Calculated properties

chalcopyrite ZnGeP$_2$ [#122], uniaxial strain ε = +0.5% along [001]
functional: WC
mean electron mass: 0.35 m_e

KLiTa$_2$O$_6$ [#146]
functional: GGA-PBE
mean electron mass: 0.93 m_e

InAlO$_3$ [#8], -0.8% (010) biaxial strain
functional: GGA-PBEsol
volume: 11 Å³/atom

Mn4SeTe3 [P4mm], -0.5% biaxial strain in the (001) plane
functional: rev-vdW-DF2
net moment: 0.0 μB/atom